Simulation summary

According to DFT-r2SCAN, a defect pair of a missing Ge atom and an interstitial H atom in α-quartz GeO2 [P3121, trigonal] (charge -3, atom: Ge with 5 O at 1.78 to 1.92 Å and 1 Ge at 2.69 Å, 1.9 Å from the defect) has a net Bader charge on Ge in the ground state of 2.49 e and a Δq_Bader(Ge) relative to the pristine bulk of -0.03 e. At the r2SCAN on r2SCAN+rVV10 geometries level, a surface Ge atom (bonded to H and 2 Ge, and to O of the adsorbate; 1.5 Å below the adsorbate-free surface's top heavy atom) beside reacted O2 (inserted into a surface Ge-Ge bond) on germanium (100) surface (2×1) whose dimers each carry one hydrogen atom and one OH group, with all the groups on the same side of the row (adsorbate coverage of 0.78 per nm²) (remark: other products may be lower) shows a Ge Bader charge (ground state) of 0.90 e and a q_Bader(Ge) with the core hole (hole charge included) of 0.75 e. At the DFT-r2SCAN level, substitutional Ge on the Ta site in amorphous Ta40W35Si25 (mean value over the sites sampled) (remark: a learned potential made the glass) shows a Bader charge of Ge of -0.49 e, a volume assigned to germanium by Bader partitioning of the charge density of 16.2 Å^3, a magnetic moment of the germanium atom, m(Ge) of 0 μB and a first-neighbour distance of the Ge atom of 2.54 Å. At the DFT-r2SCAN level, an interstitial Ge atom in Mo2N [I41/amd, tetragonal] shows a Bader charge on Ge of -0.59 e, a Ge site moment, m(Ge) of 0 μB, an Ω_rel of 18.8 Å^3, a d_min(Ge-Mo) of 2.32 Å and a d_min(Ge-N) of 2.89 Å. According to r2SCAN on r2SCAN+rVV10 geometries, a surface Ge atom (bonded to 3 Si, and to N of the adsorbate; 2.1 Å below the adsorbate-free surface's top heavy atom) beside intact adsorbed pyridine on Si0.5Ge0.5(100)-(2×1) with the dangling bond of every dimer atom saturated by one Cl (adsorbate coverage of 0.82 per nm²) (remark: one random arrangement of the alloy; a bond of the surface opens) has a Ge Bader charge (ground state) of 0.08 e and a q_Bader(Ge) with the core hole (hole charge included) of -0.38 e. According to DFT-r2SCAN, Ge on N's site in TaN [P-6m2] has a Bader charge on Ge of -1.00 e, a Ge site moment, m(Ge) of 0 μB, an Ω_rel of 13.8 Å^3, a d_min(Ge-Ta) of 2.36 Å and a d_min(Ge-N) of 2.94 Å.